bare bixbyite In2O3(111), reaction In* + B(CH3)3(g) → [1 B in In's place]* + In(CH3)3(g) at a top In atom (originally bonded to 5 O), 1.78 nm² cell; RPBE//r2SCAN+rVV10 (remark: not checked against measurements); ΔE_rxn of the conversion: 1.29 eV
Ga₂O₃(010) (β phase, bare surface), reaction Ga* + Al(CH3)3(g) → [1 Al in Ga's place]* + Ga(CH3)3(g) at a top Ga atom (originally bonded to 3 O), periodic surface cell, 1.37 nm² in area; ωB97M-V//r2SCAN+rVV10 (remark: not checked against measurements; the surface is metastable, as it has a lower form); ΔE_rxn of the conversion: -2.29 eV
uncovered amorphous Al₂O₃ surface, reaction Al* + TiF4(g) → [1 Ti in Al's place, with 1 F adsorbed]* + AlF3(g) at a top Al atom (originally bonded to 3 O), periodic surface cell, 1.11 nm² in area; HSE06-D3(BJ)//r2SCAN+rVV10 (remark: not checked against measurements; one patch of a glass that a learned potential made); ΔE_rxn of the conversion: -0.70 eV
(100)-oriented MgO with a clean surface, reaction Mg* + Al(CH3)3(g) → [1 Al in Mg's place, with 1 CH3 adsorbed]* + Mg(CH3)2(g) at a top Mg atom (originally bonded to 5 O), periodic surface cell, 1.41 nm² in area; r2SCAN+rVV10 (remark: not checked against measurements); ΔE_rxn of the conversion: 1.16 eV
(100)-oriented CoO with a clean surface, reaction Co* + Al(CH3)3(g) → [1 Al in Co's place, with 1 CH3 adsorbed]* + Co(CH3)2(g) at a top Co atom (originally bonded to 5 O), periodic surface cell, 1.42 nm² in area; r2SCAN+rVV10 (remark: not checked against measurements); ΔE_rxn of the conversion: -0.09 eV